Relaxed structures from a DFT study of the etch step *TaO + *Cl → TaOCl(g) (the Ta is an adatom, and takes Cl from the terrace) on Ta(110) with 0.8 Cl per nm² on its terrace

They can include metastable forms and reference structures, such as a clean host or a free molecule. Learned potentials proposed many of the starting structures, and made any amorphous part.

A slab (ClOTa65), relaxed in r2SCAN+rVV10 with the first 32 atoms held:
67
Lattice="11.4097 0 0 -3.8032 10.7572 0 0 0 22.5" pbc="T T F"
Ta 0.951 1.345 6
Ta 3.803 1.345 6
Ta 6.656 1.345 6
Ta 9.508 1.345 6
Ta 0 4.034 6
Ta 2.852 4.034 6
Ta 5.705 4.034 6
Ta 8.557 4.034 6
Ta -0.951 6.723 6
Ta 1.902 6.723 6
Ta 4.754 6.723 6
Ta 7.606 6.723 6
Ta -1.902 9.412 6
Ta 0.951 9.412 6
Ta 3.803 9.412 6
Ta 6.656 9.412 6
Ta 0 0 8.329
Ta 2.852 0 8.329
Ta 5.705 0 8.329
Ta 8.557 0 8.329
Ta -0.951 2.689 8.329
Ta 1.902 2.689 8.329
Ta 4.754 2.689 8.329
Ta 7.606 2.689 8.329
Ta -1.902 5.379 8.329
Ta 0.951 5.379 8.329
Ta 3.803 5.379 8.329
Ta 6.656 5.379 8.329
Ta -2.852 8.068 8.329
Ta 0 8.068 8.329
Ta 2.852 8.068 8.329
Ta 5.705 8.068 8.329
Ta 6.656 1.335 10.636
Ta 9.514 1.339 10.634
Ta 3.807 1.355 10.636
Ta -0.029 4.019 10.612
Ta 8.555 4.033 10.624
Ta 1.907 6.725 10.588
Ta 4.774 6.718 10.63
Ta 7.595 6.717 10.626
Ta 3.809 9.413 10.649
Ta 0.958 1.359 10.684
Ta 2.855 4.032 10.654
Ta 5.723 4.026 10.655
Ta -0.972 6.738 10.655
Ta -1.905 9.431 10.708
Ta 0.938 9.415 10.671
Ta 6.657 9.414 10.662
Ta 0.807 5.377 12.782
Ta 8.58 0.021 12.906
Ta 11.379 0.039 12.893
Ta 4.837 2.597 12.863
Ta 7.644 2.666 12.879
Ta 10.438 2.684 12.894
Ta 3.846 5.346 12.922
Ta 6.717 5.34 12.907
Ta 9.44 5.39 12.896
Ta 5.72 8.014 12.906
Ta 8.464 8.029 12.944
Ta 2.89 8.059 12.89
Ta 1.912 10.733 12.91
Ta 2.881 0.135 12.962
Ta 1.938 2.83 13.033
Ta 0.029 8.061 13.019
O 2.339 4.676 14.236
Ta 1.891 6.587 14.793
Cl -1.634 9.238 14.751

A slab (ClOTa65), relaxed in r2SCAN+rVV10 with the first 32 atoms held:
67
Lattice="11.4097 0 0 -3.8032 10.7572 0 0 0 22.5" pbc="T T F"
Ta 0.951 1.345 6
Ta 3.803 1.345 6
Ta 6.656 1.345 6
Ta 9.508 1.345 6
Ta 0 4.034 6
Ta 2.852 4.034 6
Ta 5.705 4.034 6
Ta 8.557 4.034 6
Ta -0.951 6.723 6
Ta 1.902 6.723 6
Ta 4.754 6.723 6
Ta 7.606 6.723 6
Ta -1.902 9.412 6
Ta 0.951 9.412 6
Ta 3.803 9.412 6
Ta 6.656 9.412 6
Ta 0 0 8.329
Ta 2.852 0 8.329
Ta 5.705 0 8.329
Ta 8.557 0 8.329
Ta -0.951 2.689 8.329
Ta 1.902 2.689 8.329
Ta 4.754 2.689 8.329
Ta 7.606 2.689 8.329
Ta -1.902 5.379 8.329
Ta 0.951 5.379 8.329
Ta 3.803 5.379 8.329
Ta 6.656 5.379 8.329
Ta -2.852 8.068 8.329
Ta 0 8.068 8.329
Ta 2.852 8.068 8.329
Ta 5.705 8.068 8.329
Ta 0.965 1.338 10.645
Ta 6.651 1.346 10.647
Ta 9.5 1.317 10.627
Ta 2.831 4.016 10.613
Ta 4.757 6.733 10.572
Ta 7.628 6.72 10.637
Ta 1.881 6.752 10.619
Ta 6.655 9.405 10.636
Ta 3.816 1.361 10.673
Ta 0.001 4.03 10.69
Ta 5.711 4.027 10.657
Ta 8.579 4.024 10.665
Ta -0.956 6.724 10.66
Ta -1.905 9.414 10.668
Ta 0.943 9.436 10.659
Ta 3.784 9.426 10.66
Ta 3.672 5.386 12.754
Ta 2.873 0.04 12.905
Ta 5.678 0.062 12.921
Ta 7.673 2.607 12.861
Ta 10.429 2.576 12.94
Ta 1.928 2.664 12.92
Ta -1.868 5.343 12.916
Ta 6.686 5.374 12.925
Ta 8.558 7.99 12.926
Ta -0.06 8.126 12.903
Ta 2.825 8.08 12.944
Ta 5.728 8.072 12.89
Ta -3.77 10.738 12.879
Ta 4.736 10.749 12.935
Ta 4.774 2.823 13.036
Ta 0.938 5.502 12.958
O 5.184 4.689 14.239
Cl 0.269 3.84 14.744
Ta 4.684 6.592 14.774

A slab (ClOTa65), relaxed in r2SCAN+rVV10 with the first 32 atoms held:
67
Lattice="11.4097 0 0 -3.8032 10.7572 0 0 0 22.5" pbc="T T F"
Ta 0.951 1.345 6
Ta 3.803 1.345 6
Ta 6.656 1.345 6
Ta 9.508 1.345 6
Ta 0 4.034 6
Ta 2.852 4.034 6
Ta 5.705 4.034 6
Ta 8.557 4.034 6
Ta -0.951 6.723 6
Ta 1.902 6.723 6
Ta 4.754 6.723 6
Ta 7.606 6.723 6
Ta -1.902 9.412 6
Ta 0.951 9.412 6
Ta 3.803 9.412 6
Ta 6.656 9.412 6
Ta 0 0 8.329
Ta 2.852 0 8.329
Ta 5.705 0 8.329
Ta 8.557 0 8.329
Ta -0.951 2.689 8.329
Ta 1.902 2.689 8.329
Ta 4.754 2.689 8.329
Ta 7.606 2.689 8.329
Ta -1.902 5.379 8.329
Ta 0.951 5.379 8.329
Ta 3.803 5.379 8.329
Ta 6.656 5.379 8.329
Ta -2.852 8.068 8.329
Ta 0 8.068 8.329
Ta 2.852 8.068 8.329
Ta 5.705 8.068 8.329
Ta 6.657 1.33 10.643
Ta 9.513 1.336 10.632
Ta -0.025 4.023 10.61
Ta 5.725 4.024 10.641
Ta 8.558 4.031 10.647
Ta -0.972 6.741 10.643
Ta 1.897 6.734 10.59
Ta 4.777 6.719 10.635
Ta 7.605 6.727 10.643
Ta 3.804 9.416 10.637
Ta 3.791 1.346 10.655
Ta 0.95 1.372 10.676
Ta 2.856 4.03 10.656
Ta -1.921 9.439 10.665
Ta 0.937 9.42 10.706
Ta 6.648 9.411 10.662
Ta 4.829 2.626 12.829
Ta 0.809 5.38 12.786
Ta -0.011 0.054 12.901
Ta 2.764 0.11 12.946
Ta 7.635 2.639 12.894
Ta 10.422 2.704 12.883
Ta 3.844 5.347 12.921
Ta 6.713 5.323 12.902
Ta 9.448 5.437 12.911
Ta 5.73 7.987 12.919
Ta 2.917 8.069 12.871
Ta 8.47 8.129 12.886
Ta 4.767 10.754 12.906
Ta 5.739 0.016 12.999
Ta 1.91 2.826 13.033
Ta -0.036 8.029 13.005
O 2.342 4.686 14.244
Ta 1.908 6.59 14.782
Cl 0.367 9.909 14.834

A slab (ClOTa65, net moment 0.4 μB), relaxed in r2SCAN+rVV10 with the first 32 atoms held:
67
Lattice="11.4097 0 0 -3.8032 10.7572 0 0 0 22.5" pbc="T T F"
Ta 0.951 1.345 6
Ta 3.803 1.345 6
Ta 6.656 1.345 6
Ta 9.508 1.345 6
Ta 0 4.034 6
Ta 2.852 4.034 6
Ta 5.705 4.034 6
Ta 8.557 4.034 6
Ta -0.951 6.723 6
Ta 1.902 6.723 6
Ta 4.754 6.723 6
Ta 7.606 6.723 6
Ta -1.902 9.412 6
Ta 0.951 9.412 6
Ta 3.803 9.412 6
Ta 6.656 9.412 6
Ta 0 0 8.329
Ta 2.852 0 8.329
Ta 5.705 0 8.329
Ta 8.557 0 8.329
Ta -0.951 2.689 8.329
Ta 1.902 2.689 8.329
Ta 4.754 2.689 8.329
Ta 7.606 2.689 8.329
Ta -1.902 5.379 8.329
Ta 0.951 5.379 8.329
Ta 3.803 5.379 8.329
Ta 6.656 5.379 8.329
Ta -2.852 8.068 8.329
Ta 0 8.068 8.329
Ta 2.852 8.068 8.329
Ta 5.705 8.068 8.329
Ta 6.655 1.337 10.635
Ta 9.513 1.339 10.634
Ta 3.807 1.355 10.636
Ta -0.034 4.016 10.609
Ta 8.553 4.033 10.623
Ta 1.904 6.726 10.59
Ta 4.772 6.719 10.632
Ta 7.593 6.717 10.625
Ta 3.814 9.42 10.644
Ta 0.959 1.357 10.683
Ta 2.852 4.033 10.654
Ta 5.72 4.027 10.656
Ta -0.972 6.738 10.657
Ta -1.903 9.43 10.708
Ta 0.939 9.413 10.674
Ta 6.66 9.414 10.662
Ta 0.8 5.376 12.774
Ta 8.581 0.022 12.909
Ta 11.38 0.039 12.893
Ta 4.833 2.6 12.865
Ta 7.641 2.668 12.878
Ta 10.436 2.683 12.894
Ta 3.83 5.348 12.929
Ta 6.712 5.34 12.909
Ta 9.436 5.388 12.895
Ta 5.724 8.019 12.903
Ta 8.464 8.024 12.945
Ta 2.893 8.066 12.878
Ta 1.911 10.74 12.908
Ta 2.886 0.133 12.962
Ta 1.931 2.831 13.032
Ta 0.028 8.052 13.038
O 2.318 4.674 14.222
Ta 1.895 6.62 14.792
Cl -1.66 9.256 14.751

A slab (ClOTa65), relaxed in r2SCAN+rVV10 with the first 32 atoms held:
67
Lattice="11.4097 0 0 -3.8032 10.7572 0 0 0 22.5" pbc="T T F"
Ta 0.951 1.345 6
Ta 3.803 1.345 6
Ta 6.656 1.345 6
Ta 9.508 1.345 6
Ta 0 4.034 6
Ta 2.852 4.034 6
Ta 5.705 4.034 6
Ta 8.557 4.034 6
Ta -0.951 6.723 6
Ta 1.902 6.723 6
Ta 4.754 6.723 6
Ta 7.606 6.723 6
Ta -1.902 9.412 6
Ta 0.951 9.412 6
Ta 3.803 9.412 6
Ta 6.656 9.412 6
Ta 0 0 8.329
Ta 2.852 0 8.329
Ta 5.705 0 8.329
Ta 8.557 0 8.329
Ta -0.951 2.689 8.329
Ta 1.902 2.689 8.329
Ta 4.754 2.689 8.329
Ta 7.606 2.689 8.329
Ta -1.902 5.379 8.329
Ta 0.951 5.379 8.329
Ta 3.803 5.379 8.329
Ta 6.656 5.379 8.329
Ta -2.852 8.068 8.329
Ta 0 8.068 8.329
Ta 2.852 8.068 8.329
Ta 5.705 8.068 8.329
Ta 0.957 1.336 10.638
Ta -0.003 4.033 10.639
Ta 2.818 4.018 10.6
Ta -0.959 6.725 10.643
Ta 4.752 6.737 10.596
Ta 7.621 6.725 10.634
Ta 6.657 9.415 10.641
Ta 6.653 1.348 10.651
Ta 9.505 1.334 10.651
Ta 3.813 1.357 10.678
Ta 5.7 4.036 10.659
Ta 8.571 4.03 10.653
Ta 1.88 6.744 10.662
Ta -1.897 9.413 10.655
Ta 0.947 9.429 10.673
Ta 3.783 9.412 10.664
Ta 3.647 5.383 12.766
Ta 2.828 0.033 12.899
Ta 5.661 0.095 12.918
Ta 7.694 2.61 12.858
Ta -0.908 2.664 12.891
Ta 1.897 2.688 12.887
Ta -1.851 5.327 12.909
Ta 0.872 5.419 12.89
Ta 6.675 5.369 12.929
Ta 8.566 8.013 12.915
Ta -0.075 8.111 12.895
Ta 5.745 8.054 12.892
Ta 4.731 10.725 12.895
Ta -3.781 10.751 12.902
Ta 4.779 2.842 13.038
Ta 2.798 8.119 13.127
O 5.183 4.694 14.235
Ta 4.65 6.578 14.846
Cl 2.987 8.033 15.741

A slab (ClOTa65), relaxed in r2SCAN+rVV10 with the first 32 atoms held:
67
Lattice="11.4097 0 0 -3.8032 10.7572 0 0 0 22.5" pbc="T T F"
Ta 0.951 1.345 6
Ta 3.803 1.345 6
Ta 6.656 1.345 6
Ta 9.508 1.345 6
Ta 0 4.034 6
Ta 2.852 4.034 6
Ta 5.705 4.034 6
Ta 8.557 4.034 6
Ta -0.951 6.723 6
Ta 1.902 6.723 6
Ta 4.754 6.723 6
Ta 7.606 6.723 6
Ta -1.902 9.412 6
Ta 0.951 9.412 6
Ta 3.803 9.412 6
Ta 6.656 9.412 6
Ta 0 0 8.329
Ta 2.852 0 8.329
Ta 5.705 0 8.329
Ta 8.557 0 8.329
Ta -0.951 2.689 8.329
Ta 1.902 2.689 8.329
Ta 4.754 2.689 8.329
Ta 7.606 2.689 8.329
Ta -1.902 5.379 8.329
Ta 0.951 5.379 8.329
Ta 3.803 5.379 8.329
Ta 6.656 5.379 8.329
Ta -2.852 8.068 8.329
Ta 0 8.068 8.329
Ta 2.852 8.068 8.329
Ta 5.705 8.068 8.329
Ta 0.96 1.334 10.648
Ta 0.004 4.026 10.645
Ta 2.828 4.003 10.596
Ta 5.683 4.014 10.619
Ta 1.873 6.739 10.649
Ta 4.762 6.747 10.618
Ta 7.629 6.766 10.592
Ta 9.506 1.333 10.654
Ta 3.812 1.355 10.687
Ta 6.66 1.356 10.678
Ta 8.581 4.022 10.654
Ta -0.952 6.726 10.65
Ta -1.902 9.414 10.655
Ta 0.944 9.426 10.662
Ta 3.772 9.422 10.669
Ta 6.646 9.409 10.666
Ta 3.726 5.37 12.816
Ta 6.8 5.431 12.773
Ta 2.821 0.022 12.907
Ta 5.661 0.036 12.905
Ta -0.928 2.645 12.889
Ta 1.944 2.705 12.883
Ta 7.666 2.662 12.932
Ta -1.808 5.341 12.919
Ta 0.862 5.422 12.876
Ta 8.519 8.041 12.935
Ta -0.053 8.119 12.91
Ta -3.787 10.726 12.89
Ta 4.731 10.74 12.878
Ta 5.677 7.987 12.99
Ta 2.789 8.091 12.983
Ta 4.784 2.81 13.113
O 4.193 7.055 14.256
Ta 5.278 5.462 14.875
Cl 5.353 3.183 15.662

A slab (ClOTa65), relaxed in r2SCAN+rVV10 with the first 32 atoms held:
67
Lattice="11.4097 0 0 -3.8032 10.7572 0 0 0 22.5" pbc="T T F"
Ta 0.951 1.345 6
Ta 3.803 1.345 6
Ta 6.656 1.345 6
Ta 9.508 1.345 6
Ta 0 4.034 6
Ta 2.852 4.034 6
Ta 5.705 4.034 6
Ta 8.557 4.034 6
Ta -0.951 6.723 6
Ta 1.902 6.723 6
Ta 4.754 6.723 6
Ta 7.606 6.723 6
Ta -1.902 9.412 6
Ta 0.951 9.412 6
Ta 3.803 9.412 6
Ta 6.656 9.412 6
Ta 0 0 8.329
Ta 2.852 0 8.329
Ta 5.705 0 8.329
Ta 8.557 0 8.329
Ta -0.951 2.689 8.329
Ta 1.902 2.689 8.329
Ta 4.754 2.689 8.329
Ta 7.606 2.689 8.329
Ta -1.902 5.379 8.329
Ta 0.951 5.379 8.329
Ta 3.803 5.379 8.329
Ta 6.656 5.379 8.329
Ta -2.852 8.068 8.329
Ta 0 8.068 8.329
Ta 2.852 8.068 8.329
Ta 5.705 8.068 8.329
Ta 3.793 1.347 10.647
Ta 6.653 1.348 10.65
Ta 2.832 4.004 10.598
Ta 1.882 6.694 10.611
Ta 4.77 6.735 10.622
Ta 3.847 9.46 10.574
Ta 0.94 1.346 10.651
Ta 9.508 1.341 10.656
Ta 0.004 4.04 10.678
Ta 5.726 4.013 10.651
Ta 8.566 4.033 10.66
Ta -0.944 6.735 10.693
Ta 7.622 6.697 10.672
Ta -1.911 9.404 10.656
Ta 0.922 9.433 10.657
Ta 6.666 9.401 10.666
Ta 2.895 8.259 12.71
Ta 3.803 5.307 12.837
Ta 11.37 0.011 12.892
Ta 5.622 0.08 12.913
Ta 4.822 2.631 12.879
Ta -0.922 2.664 12.911
Ta 1.901 2.742 12.883
Ta 7.667 2.662 12.907
Ta -1.884 5.344 12.897
Ta 8.562 8.044 12.881
Ta -1 10.747 12.891
Ta 4.747 10.716 12.948
Ta 6.671 5.334 12.994
Ta 1.031 5.424 13.038
Ta 5.647 8.016 12.995
Ta -0.013 8.106 13.009
O 5.205 6.326 14.27
Ta 3.33 6.914 14.823
Cl 0.934 6.645 15.379
